## Ag2PbBr4 in C2/m, (110) surface, 4.2 Å film
SG4 results
remark: doubtful: it includes the strain energy of another functional's geometry
γ_surf: 0.17 J/m^2

## FeCoNi4 in Pmm2, orthorhombic, (1 1 0)-oriented surface, 4.0 Å thin film
PBEsol+DMFT results
max. long-lived d moment (PM state): 2.730 Bohr magnetons
highest instantaneous on-site magnetic moment of the d electrons: 2.884 Bohr magnetons